Q: What does r2SCAN ΔSCF on HSE06+D3(BJ) geometries give for an O atom (bonded to 3 Si at 1.76 to 1.80 Å; 4.4 Å from the defect's centre; 5.5 Å into the amorphous SiO2 from the interface) at an O vacancy (charge +2; 1.8 Å into the amorphous SiO2 from the interface) in a stack of amorphous SiO2 on monolayer MoS2 (remark: atoms' shifts narrowly missed their lab check; one small model of the interface; includes a wider rearrangement of the stack)?
A: The O 1s XPS peak shift toward higher binding energy from the average position inside the amorphous SiO2 before the defect is introduced is 3.42 eV.

Task: estimate the r2SCAN ΔSCF result for an O atom (neighbours Zn at 1.88 Å (which has 4 O), Zn at 2.02 Å (4 O), Zn at 2.03 Å (4 O), In at 2.31 Å (4 O); 2.54 Å from the defect) at an O vacancy holding one H (charge -1; as H on metal; the missing O was bonded to 2 In, 1 Ga and 1 Zn; nearest metals In at 1.8 Å, Zn at 1.9 Å, Ga at 2.3 Å, In at 2.6 Å and Zn at 3.0 Å) in InGaZnO4 (amorphous) (remark: not checked against measurements; a learned potential made the glass; it may ionize in a larger cell; metals trap two of the electrons, and in HSE06 such forms are almost never as stable as charge +1; without the cell's charged background, about 0.2 eV higher per unit of positive charge).
Answer: O 1s core-level binding energy shift relative to the O average in the defect-free film -0.80 eV